First-principles data

Calculations on an Ag_Ni center (site 3 of 3) in orthorhombic Ca2IrNi4Sb3 (space group C222) (1-in-12 replacement) with SCAN+rVV10 yield a density of states within about 0.4 eV of the Fermi level of 0.747 states/eV per atom.
Calculations on the (110) surface of RhCo2Ni2Al5 (space group P4/mmm) (6.1 Å film) with MACE-MPA-0 (machine-learned potential) yield a surface energy of 1.80 J/m2.